First-principles data

Within LAK on r²SCAN geometries, an O atom (bonded to 2 Ga and 2 Zn; 3.64 Å from the defect) at interstitial H (charge -1; as a hydroxyl; nearest metals Ga at 2.5 Å, Zn at 2.5 Å, Ga at 2.5 Å, Ga at 2.7 Å and Ga at 2.8 Å) in gallium zinc oxide (amorphous, 2 Ga per 1 Zn) (remark: such values missed their lab check; a learned potential made the glass; metals trap two of the electrons) is found to have a ¹⁷O C_Q of 2.63 MHz.
Within HSE06 on r²SCAN geometries, an O atom (bonded to 3 In and 1 Zn; 3.07 Å from the defect) at interstitial H (charge -1; as H on metal; nearest metals Zn at 1.7 Å, Ga at 1.7 Å, Zn at 2.6 Å, Ga at 3.2 Å and In at 3.3 Å) in amorphous In-Ga-Zn oxide (In:Ga:Zn = 1:1:2) (remark: such values missed their lab check; a learned potential made the glass; usually not the lowest form at this charge; includes a lasting rearrangement of the glass) is found to have a ¹⁷O C_Q of -2.25 MHz.
An O atom (bonded to 2 In and 1 Ga; 2.80 Å from the defect) at an O vacancy (charge +2; the missing O was bonded to 4 In; nearest metals In at 2.3 Å, In at 2.5 Å, In at 2.6 Å, Zn at 3.2 Å and In at 3.4 Å) in amorphous In-Ga-Zn-O (In:Ga:Zn = 4:2:3) was studied in HSE06 on r²SCAN geometries (remark: such values missed their lab check; a learned potential made the glass), where its ¹⁷O C_Q equals 3.27 MHz.
An O atom (bonded to 1 In and 3 Zn; 3.33 Å from the defect) at interstitial H (charge -1; as a hydroxyl; nearest metals Zn at 2.5 Å, Zn at 2.8 Å, In at 2.8 Å, In at 2.8 Å and Zn at 2.8 Å) in amorphous In-Ga-Zn oxide (In:Ga:Zn = 5:1:3) was studied in r2SCAN (remark: such values missed their lab check; a learned potential made the glass; it may ionize in a larger cell; metals trap two of the electrons, and in HSE06 such forms are almost never as stable as charge +1; includes a lasting rearrangement of the glass), where its ¹⁷O C_Q equals -2.98 MHz and its quadrupole asymmetry parameter η equals 0.59.
Within r2SCAN, an O atom (bonded to 1 In, 2 Ga and 1 Zn; 2.57 Å from the defect) at an O vacancy holding one H (charge -1; as H on metal; the missing O was bonded to 2 Ga; nearest metals Ga at 1.9 Å, Ga at 2.3 Å, Zn at 2.6 Å, Ga at 2.9 Å and Zn at 3.0 Å) in amorphous In-Ga-Zn-O (In:Ga:Zn = 1:4:1) (remark: such values missed their lab check; a learned potential made the glass; metals trap two of the electrons, and in HSE06 such forms are almost never as stable as charge +1) is found to have a ¹⁷O C_Q of -2.93 MHz and a quadrupole asymmetry parameter η of 0.18.
Within r2SCAN, an O atom (bonded to 2 Ga and 1 Zn; 3.06 Å from the defect) (the higher in coupling of 2 such) at interstitial H (charge +1; as a hydroxyl; nearest metals Zn at 2.4 Å, Zn at 2.5 Å, Ga at 2.6 Å, Zn at 2.7 Å and Ga at 3.4 Å) in gallium zinc oxide (amorphous, 1 Ga per 2 Zn) (remark: such values missed their lab check; a learned potential made the glass; includes a lasting rearrangement of the glass) is found to have a ¹⁷O C_Q of 6.31 MHz and a quadrupole asymmetry parameter η of 0.32.
Within LAK on r²SCAN geometries, an O atom (bonded to 4 In; 2.97 Å from the defect) at interstitial H (charge -1; as a hydroxyl; nearest metals In at 2.3 Å, In at 2.7 Å, In at 2.7 Å, In at 2.8 Å and In at 3.1 Å) in amorphous In2O3 (remark: such values missed their lab check; a learned potential made the glass; it may ionize in a larger cell; metals trap two of the electrons, and in HSE06 such forms are almost never as stable as charge +1; includes a lasting rearrangement of the glass) is found to have a ¹⁷O C_Q of -1.27 MHz.
Within HSE06 on r²SCAN geometries, an O atom (bonded to 2 Ga and 1 Zn; 3.11 Å from the defect) at an O vacancy holding one H (charge +1; as H on metal; the missing O was bonded to 1 In and 2 Ga; nearest metals Ga at 1.7 Å, In at 2.7 Å, Ga at 2.9 Å, Ga at 3.0 Å and Zn at 3.1 Å) in amorphous In-Ga-Zn oxide (In:Ga:Zn = 1:2:1) (remark: such values missed their lab check; a learned potential made the glass) is found to have a ¹⁷O C_Q of -4.99 MHz.
An O atom (bonded to 4 In; 2.97 Å from the defect) at interstitial H (charge -1; as a hydroxyl; nearest metals Zn at 2.3 Å, Zn at 2.6 Å, In at 2.7 Å, In at 2.7 Å and In at 3.0 Å) in indium zinc oxide (amorphous, 5 In per 1 Zn) was studied in r2SCAN (remark: such values missed their lab check; a learned potential made the glass; it may ionize in a larger cell; metals trap two of the electrons, and in HSE06 such forms are almost never as stable as charge +1; includes a lasting rearrangement of the glass; the sign means little, as η is near 1), where its ¹⁷O C_Q equals 2.45 MHz and its quadrupole asymmetry parameter η equals 0.94.
An O atom (bonded to 1 In and 3 Zn; 2.55 Å from the defect) at an O vacancy with one H 3.5 Å away (charge -1; as H on metal; the missing O was bonded to 1 In and 3 Zn; the metals nearest to the vacant site are Zn at 1.5 Å, Zn at 2.0 Å, Zn at 2.1 Å, In at 2.1 Å and In at 3.5 Å) in amorphous In-Zn oxide (In:Zn = 1:3) was studied in r2SCAN (remark: such values missed their lab check; a learned potential made the glass; it may ionize in a larger cell; metals trap two of the electrons, and in HSE06 such forms are almost never as stable as charge +1), where its ¹⁷O C_Q equals 3.07 MHz and its quadrupole asymmetry parameter η equals 0.57.
An O atom (bonded to 3 Ga; 2.55 Å from the defect) at interstitial H (charge -1; as H on metal; nearest metals Ga at 1.6 Å, Ga at 1.6 Å, Ga at 2.9 Å, Ga at 3.0 Å and Ga at 3.3 Å) in gallium zinc oxide (amorphous, 5 Ga per 1 Zn) was studied in LAK on r²SCAN geometries (remark: such values missed their lab check; a learned potential made the glass; usually not the lowest form at this charge), where its ¹⁷O C_Q equals 6.11 MHz.
An O atom (bonded to 2 In and 1 Ga; 2.91 Å from the defect) at interstitial H (charge -1; as H on metal; nearest metals In at 1.8 Å, In at 2.0 Å, Ga at 3.1 Å, Ga at 3.5 Å and Ga at 3.7 Å) in amorphous In-Ga oxide (In:Ga = 1:1) was studied in r2SCAN (remark: such values missed their lab check; a learned potential made the glass; usually not the lowest form at this charge), where its ¹⁷O C_Q equals 4.42 MHz and its quadrupole asymmetry parameter η equals 0.70.
An O atom (bonded to 3 In and 1 Ga; 3.98 Å from the defect) at interstitial H (charge -1; as a hydroxyl; nearest metals Zn at 2.2 Å, Zn at 2.4 Å, Zn at 2.5 Å, In at 3.0 Å and In at 3.1 Å) in amorphous In-Ga-Zn-O (In:Ga:Zn = 3:2:1) was studied in LAK on r²SCAN geometries (remark: such values missed their lab check; a learned potential made the glass; the structure isn't a minimum in HSE06; it may ionize in a larger cell; metals trap two of the electrons, and in HSE06 such forms are almost never as stable as charge +1; the sign means little, as η is near 1), where its ¹⁷O C_Q equals -2.47 MHz.
An O atom (neighbours In at 2.08 Å (which has 6 O), In at 2.10 Å (5 O), In at 2.23 Å (3 O); 2.43 Å from the defect) at an O vacancy with one H 3.1 Å away (charge -1; as H on metal; the missing O was bonded to 3 In; the metals nearest to the vacant site are In at 1.5 Å, In at 2.1 Å, In at 2.4 Å, Zn at 2.4 Å and In at 3.6 Å) in indium zinc oxide (amorphous, 2 In per 1 Zn) was studied in HSE06 on r²SCAN geometries (remark: such values missed their lab check; a learned potential made the glass; it may ionize in a larger cell; metals trap two of the electrons, and in HSE06 such forms are almost never as stable as charge +1; includes a lasting rearrangement of the glass), where its ¹⁷O C_Q equals 5.57 MHz and its quadrupole asymmetry parameter η equals 0.28.
Within r2SCAN, an O atom (neighbours Zn at 1.96 Å (which has 4 O), Zn at 2.01 Å (4 O), Zn at 2.04 Å (4 O), In at 2.17 Å (3 O); 2.91 Å from the defect) at an O vacancy (charge 0; the missing O was bonded to 2 In and 2 Zn; nearest metals In at 1.7 Å, Zn at 1.9 Å, Zn at 2.1 Å, In at 2.9 Å and Zn at 3.2 Å) in indium zinc oxide (amorphous, 1 In per 5 Zn) (remark: such values missed their lab check; a learned potential made the glass; it may ionize in a larger cell) is found to have a ¹⁷O C_Q of -0.90 MHz and a quadrupole asymmetry parameter η of 0.39.
Within r2SCAN, an O atom (bonded to 1 In and 2 Ga; 3.91 Å from the defect) at an O vacancy (charge +2; the missing O was bonded to 3 Ga; nearest metals Ga at 2.0 Å, Ga at 2.1 Å, Ga at 2.2 Å, In at 3.2 Å and Ga at 3.7 Å) in indium gallium oxide (amorphous, 1 In per 2 Ga) (remark: such values missed their lab check; a learned potential made the glass; includes a lasting rearrangement of the glass) is found to have a ¹⁷O C_Q of 5.35 MHz and a quadrupole asymmetry parameter η of 0.10.
Within LAK on r²SCAN geometries, an O atom (bonded to 3 Ga; 2.55 Å from the defect) at interstitial H (charge -1; as H on metal; nearest metals Ga at 1.6 Å, Ga at 1.9 Å, Ga at 2.9 Å, Ga at 3.0 Å and Ga at 3.4 Å) in amorphous Ga2O3 (remark: such values missed their lab check; a learned potential made the glass; usually not the lowest form at this charge; includes a lasting rearrangement of the glass) is found to have a ¹⁷O C_Q of 5.41 MHz.
An O atom (bonded to 1 Ga and 3 Zn; 3.94 Å from the defect) at interstitial H (charge -1; as a hydroxyl; nearest metals Zn at 2.3 Å, Zn at 2.3 Å, Ga at 2.4 Å, Zn at 2.4 Å and Zn at 2.6 Å) in gallium zinc oxide (amorphous, 1 Ga per 5 Zn) was studied in r2SCAN (remark: such values missed their lab check; a learned potential made the glass; it may ionize in a larger cell; metals trap two of the electrons, and in HSE06 such forms are almost never as stable as charge +1), where its ¹⁷O C_Q equals -2.73 MHz and its quadrupole asymmetry parameter η equals 0.07.
Within LAK on r²SCAN geometries, an O atom (bonded to 1 In and 3 Zn; 2.82 Å from the defect) at interstitial H (charge -1; as H on metal; nearest metals Zn at 1.6 Å, Zn at 1.9 Å, In at 2.0 Å, Zn at 2.2 Å and In at 3.4 Å) in amorphous In-Ga-Zn-O (In:Ga:Zn = 5:1:6) (remark: such values missed their lab check; a learned potential made the glass; usually not the lowest form at this charge) is found to have a ¹⁷O C_Q of -1.25 MHz.
An O atom (bonded to 1 In, 1 Ga and 2 Zn at 1.81 to 2.31 Å) in amorphous In-Ga-Zn-O (In:Ga:Zn = 2:1:3) (no defects, quench #7) was studied in r2SCAN (remark: such values missed their lab check; a learned potential made the glass), where its ¹⁷O C_Q equals 3.30 MHz and its quadrupole asymmetry parameter η equals 0.32.
An O atom (neighbours In at 2.11 Å (which has 5 O), In at 2.23 Å (5 O), In at 2.25 Å (6 O), In at 2.30 Å (6 O); 3.38 Å from the defect) at an O vacancy holding one H (charge +1; as H on metal; the missing O was bonded to 4 In; nearest metals In at 2.2 Å, In at 2.3 Å, In at 2.3 Å, In at 2.4 Å and In at 3.6 Å) in indium gallium oxide (amorphous, 3 In per 1 Ga) was studied in r2SCAN (remark: such values missed their lab check; a learned potential made the glass), where its ¹⁷O C_Q equals -2.11 MHz and its quadrupole asymmetry parameter η equals 0.57.
An O atom (bonded to 2 In and 1 Ga; to 2 In, 1 Ga and 1 Zn without the defect; 2.87 Å from the defect) at interstitial H (charge -1; as a hydroxyl; nearest metals Ga at 2.5 Å, In at 2.7 Å, In at 2.8 Å, In at 3.0 Å and Ga at 3.0 Å) in amorphous In-Ga-Zn-O (In:Ga:Zn = 2:3:1) was studied in HSE06 on r²SCAN geometries (remark: such values missed their lab check; a learned potential made the glass; it may ionize in a larger cell; metals trap two of the electrons, and in HSE06 such forms are almost never as stable as charge +1), where its ¹⁷O C_Q equals 5.96 MHz.
Within LAK on r²SCAN geometries, an O atom (bonded to 2 In and 1 Zn; 3.55 Å from the defect) at interstitial H (charge +1; as a hydroxyl; nearest metals Ga at 2.4 Å, Zn at 2.4 Å, Zn at 2.7 Å, In at 3.0 Å and In at 3.2 Å) in amorphous In-Ga-Zn-O (In:Ga:Zn = 3:1:1) (remark: such values missed their lab check; a learned potential made the glass; the sign means little, as η is near 1) is found to have a ¹⁷O C_Q of 4.14 MHz.
An O atom (bonded to 3 In; 2.54 Å from the defect) at an O vacancy (charge 0; the missing O was bonded to 2 In and 1 Ga; nearest metals Ga at 1.4 Å, In at 2.0 Å, In at 2.0 Å, Ga at 3.1 Å and Zn at 3.1 Å) in underdense amorphous InGaZnO4 of density 4.75 g/cm³ was studied in HSE06 on r²SCAN geometries (remark: such values missed their lab check; a learned potential made the glass), where its ¹⁷O C_Q equals 5.53 MHz.
Within HSE06 on r²SCAN geometries, an O atom (bonded to 2 In and 1 Ga at 1.87 to 2.13 Å) in amorphous In-Ga oxide (In:Ga = 1:5) (defect-free, quenched sample 6) (remark: such values missed their lab check; a learned potential made the glass) is found to have a ¹⁷O C_Q of 5.06 MHz.
Within r2SCAN, an O atom (bonded to 1 In and 3 Zn at 1.95 to 2.13 Å) in amorphous In-Ga-Zn-O (In:Ga:Zn = 1:1:4) (no defects, quench #6) (remark: such values missed their lab check; a learned potential made the glass) is found to have a ¹⁷O C_Q of -3.46 MHz and a quadrupole asymmetry parameter η of 0.41.
Within r2SCAN, an O atom (bonded to 1 In and 2 Ga at 1.83 to 2.22 Å) in amorphous In-Ga-Zn oxide (In:Ga:Zn = 1:3:2) (defect-free, quenched sample 8) (remark: such values missed their lab check; a learned potential made the glass) is found to have a ¹⁷O C_Q of 4.63 MHz and a quadrupole asymmetry parameter η of 0.85.
Within r2SCAN, an O atom (bonded to 3 In and 1 Ga at 1.92 to 2.39 Å) in amorphous In-Ga-Zn-O (In:Ga:Zn = 2:1:1) (no defects, quench #8) (remark: such values missed their lab check; a learned potential made the glass) is found to have a ¹⁷O C_Q of 2.65 MHz and a quadrupole asymmetry parameter η of 0.52.
Within LAK on r²SCAN geometries, an O atom (bonded to 2 In and 1 Ga; 3.15 Å from the defect) at interstitial H (charge -1; as H on metal; nearest metals In at 1.8 Å, In at 2.0 Å, In at 2.1 Å, Ga at 3.2 Å and In at 3.5 Å) in indium gallium oxide (amorphous, 2 In per 1 Ga) (remark: such values missed their lab check; a learned potential made the glass; usually not the lowest form at this charge) is found to have a ¹⁷O C_Q of 4.09 MHz.
An O atom (bonded to 3 In and 1 Zn; 3.45 Å from the defect) at two interstitial H from a split H2 (charge 0; as one H on metal and a hydroxyl; the metals nearest to either H are In at 1.8 Å, In at 2.6 Å, In at 2.6 Å, In at 2.6 Å and In at 2.7 Å) in amorphous In-Ga-Zn-O (In:Ga:Zn = 4:1:1) was studied in r2SCAN (remark: such values missed their lab check; a learned potential made the glass), where its ¹⁷O C_Q equals -3.51 MHz and its quadrupole asymmetry parameter η equals 0.88.
An O atom (bonded to 2 Ga and 1 Zn at 1.86 to 1.97 Å) in gallium zinc oxide (amorphous, 1 Ga per 1 Zn) (no defects, quench #6) was studied in HSE06 on r²SCAN geometries (remark: such values missed their lab check; a learned potential made the glass), where its ¹⁷O C_Q equals 5.42 MHz.